Calculated properties

monoclinic zirconia, Nb incorporated on the Zr sublattice paired with a vacant O site (Nb_Zr–Va_O), charge 0, spin 1/2, on the O site with 4 Zr at a mean 2.21 Å, about C1 symmetry, nucleus: Zr with 6 O at 2.04 to 2.25 Å, 3.46 Å from the atom with the most spin / HSE (remark: hardly checked against measurements for such a metal; the isotropic part lacks core polarization) / ⁹¹Zr dipolar hyperfine term T (A∥ = a_iso + 2T): -0.92 MHz
fluorinated α-Al2O3(0001), with 10.2 F per nm², ligand transfer F* + SiHCl(CH3)2 → H* + SiFCl(CH3)2, which hands H to a top Al atom (originally bonded to 2 O and 2 F), 1.37 nm² cell / HSE06-D3(BJ)//r2SCAN+rVV10 (remark: not checked against measurements; the starting site has a lower form) / adsorption energy of the unreacted molecule (negative = exothermic): -0.55 eV / overall reaction energy, separated reactants to separated products: 0.27 eV / energy of the adsorbed products relative to the separated reactants, before desorption: -0.32 eV / ΔE_des of the gaseous product: 0.59 eV